Calculated properties

compound	system	functional	remark	result
the second intermediate in the aqueous cleavage of the Si-O bond of SiF3-OSiH3 (a cluster model of SiO2) by HF	1 further explicit water, etchant at 1 mol/L, associative path; at this point: adduct	ωB97M-V/SMD//B3LYP-D4	a structure keeps a stray imaginary mode	Si-O Wiberg bond order (bond to the leaving group) 0.43; intrinsic atomic orbital charge on the central Si 2.10 e; intrinsic atomic orbital charge on the leaving O -0.85 e
second transition state in the aqueous cleavage of the Si-O bond of Si(OH)3-OH by H3PO4	2 further explicit waters, etchant at 1 mol/L, associative path; at this point: H transfer	ωB97M-V/SMD//B3LYP-D4	-	Si-O Wiberg bond order (bond to the leaving group) 0.55; intrinsic atomic orbital charge on the central Si 1.90 e; intrinsic atomic orbital charge on the leaving O -0.75 e
first transition state in the aqueous cleavage of the Si-O bond of Si(CH3)2(OH)-OSiH3 (a cluster model of a low-k organosilicate) by water (helped by NH3)	3 further explicit waters, etchant at 1 mol/L, associative path; at this point: Si-O forms and H transfer	ωB97M-V/SMD//B3LYP-D4	-	Si-O Wiberg bond order (bond to the leaving group) 0.53; intrinsic atomic orbital charge on the central Si 1.65 e; intrinsic atomic orbital charge on the leaving O -1.01 e; Si-O Wiberg bond order (forming bond) 0.34
the second intermediate in the aqueous cleavage of the Si-O bond of SiF3-OSiH3 (a cluster model of SiO2) by HF2⁻	2 further explicit waters, etchant at 1 mol/L, associative path; at this point: adduct	ωB97M-V/SMD//B3LYP-D4	-	Si-O Wiberg bond order (bond to the leaving group) 0.56; intrinsic atomic orbital charge on the central Si 1.98 e; intrinsic atomic orbital charge on the leaving O -1.05 e
the first transition state in the aqueous cleavage of the Si-O bond of Si(OH)2-O in the ring Si(OH)2O(SiH2O)4 (a cluster model of SiO2) by H2F3⁻	3 further explicit waters, etchant at 1 mol/L, associative path; at this point: Si-F forms and H transfer	ωB97M-V/SMD//B3LYP-D4	-	Si-O Wiberg bond order (bond to the leaving group) 0.66; intrinsic atomic orbital charge on the central Si 1.90 e; intrinsic atomic orbital charge on the leaving O -1.02 e; Si-F Wiberg bond order (forming bond) 0.18
TS1 of Si(OH)3-OSi(OH)2F + H2O (Si–O scission, H3PO4-assisted, aqueous, SiO2 cluster model)	3 further explicit waters, etchant at 1 mol/L, associative path; at this point: Si-O forms	ωB97M-V/SMD//B3LYP-D4	-	Si-O Wiberg bond order (bond to the leaving group) 0.68; intrinsic atomic orbital charge on the central Si 1.91 e; intrinsic atomic orbital charge on the leaving O -1.02 e; Si-O Wiberg bond order (forming bond) 0.25
first intermediate along the pathway for aqueous Si–O cleavage by H3PO4 in SiO2 modeled as the Si(OSiH3)(OH)2-OSiH3 cluster	4 further explicit waters, etchant at 1 mol/L, associative path; at this point: adduct	ωB97M-V/SMD//B3LYP-D4	-	Si-O Wiberg bond order (bond to the leaving group) 0.58; intrinsic atomic orbital charge on the central Si 1.87 e; intrinsic atomic orbital charge on the leaving O -1.04 e
first transition state in the aqueous cleavage of the Si-O bond of Si(OSiH3)3-OH (a cluster model of SiO2) by water (helped by H2PO4⁻)	3 further explicit waters, etchant at 1 mol/L, associative path; at this point: Si-O forms	ωB97M-V/SMD//B3LYP-D4	-	Si-O Wiberg bond order (bond to the leaving group) 0.68; intrinsic atomic orbital charge on the central Si 1.90 e; intrinsic atomic orbital charge on the leaving O -0.84 e; Si-O Wiberg bond order (forming bond) 0.19
third transition state in the aqueous cleavage of the Si-O bond of SiF3-OHf(OH)3 (a cluster model of a silicate of Hf) by HF2⁻	3 further explicit waters, etchant at 1 mol/L, associative path; at this point: 2 H transfers	ωB97M-V/SMD//B3LYP-D4	-	Si-O Wiberg bond order (bond to the leaving group) 0.58; intrinsic atomic orbital charge on the central Si 1.97 e; intrinsic atomic orbital charge on the leaving O -0.94 e
third intermediate in the aqueous cleavage of the Si-O bond of Si-OH at a bridgehead of the cage Si(OSiH2O)3SiH (a cluster model of SiO2) by water	3 further explicit waters, in pure water, associative path; at this point: adduct	ωB97M-V/SMD//B3LYP-D4	-	Si-O Wiberg bond order (bond to the leaving group) 0.39; intrinsic atomic orbital charge on the central Si 1.87 e; intrinsic atomic orbital charge on the leaving O -0.71 e
the first intermediate in the aqueous cleavage of the Si-O bond of Si(OH)F2-OSiH3 (a cluster model of SiO2) by H3PO4	6 further explicit waters, etchant at 1 mol/L, associative path; at this point: adduct	ωB97M-V/SMD//B3LYP-D4	-	Si-O Wiberg bond order (bond to the leaving group) 0.69; intrinsic atomic orbital charge on the central Si 1.96 e; intrinsic atomic orbital charge on the leaving O -1.03 e
TS2 for Si–O bond cleavage in SiF3-OSi(OH)3 (SiO2 cluster model) by aqueous OH⁻	2 further explicit waters, etchant at 1 mol/L, associative path; at this point: Si-O forms	ωB97M-V/SMD//B3LYP-D4	-	Si-O Wiberg bond order (bond to the leaving group) 0.62; intrinsic atomic orbital charge on the central Si 1.97 e; intrinsic atomic orbital charge on the leaving O -1.04 e; Si-O Wiberg bond order (forming bond) 0.16
third intermediate in the aqueous cleavage of the Si-O bond of Si(OH)3-OH by H2PO4⁻	3 further explicit waters, etchant at 1 mol/L, associative path; at this point: adduct	ωB97M-V/SMD//B3LYP-D4	-	Si-O Wiberg bond order (bond to the leaving group) 0.34; intrinsic atomic orbital charge on the central Si 1.88 e; intrinsic atomic orbital charge on the leaving O -0.70 e
second transition state for Si–O bond cleavage by aqueous F⁻ in the SiO2 cluster model Si(OSiH3)F2-OSiH3	2 further explicit waters, etchant at 1 mol/L, associative path; at this point: Si-O forms	ωB97M-V/SMD//B3LYP-D4	-	Si-O Wiberg bond order (bond to the leaving group) 0.60; intrinsic atomic orbital charge on the central Si 1.97 e; intrinsic atomic orbital charge on the leaving O -1.01 e; Si-O Wiberg bond order (forming bond) 0.10
first saddle point along the Si–O bond-breaking path for SiF3-OSiH3 (SiO2 cluster model) + F⁻ in water	no further explicit waters, etchant at 1 mol/L, associative path; at this point: Si-F forms	ωB97M-V/SMD//B3LYP-D4	the vibrations don't confirm a saddle	Si-O Wiberg bond order (bond to the leaving group) 0.78; intrinsic atomic orbital charge on the central Si 2.14 e; intrinsic atomic orbital charge on the leaving O -1.02 e; Si-F Wiberg bond order (forming bond) 0.05
third transition state in the aqueous cleavage of the Si-O bond of Si(OH)3-OB(OH)3⁻ (a cluster model of borosilicate glass) by HF with HCl	3 further explicit waters, etchant at 1 mol/L, its parts already together, associative path; at this point: H transfer	ωB97M-V/SMD//B3LYP-D4	-	Si-O Wiberg bond order (bond to the leaving group) 0.61; intrinsic atomic orbital charge on the central Si 1.93 e; intrinsic atomic orbital charge on the leaving O -0.81 e